First-principles data

## adsorbate-free amorphous InGaZnO4, reaction MoO2Cl2 → MoO2Cl* + Cl* (dissociative adsorption), slab area 1.16 nm² per cell
HSE06-D3(BJ)//r2SCAN+rVV10 results
remark: one patch of a glass that a learned potential made
calculated thin-slab band gap with surface states for the starting surface: 2.99 eV
highest occupied level of the slab relative to the vacuum level before the reaction: -8.03 eV
lowest unoccupied energy level of the starting slab with respect to vacuum: -5.04 eV
calculated transition-state bandgap of the thin slab with surface states included: 2.76 eV
calculated electronic gap of the thin slab model with its surface states after reaction and before any product desorbs: 2.74 eV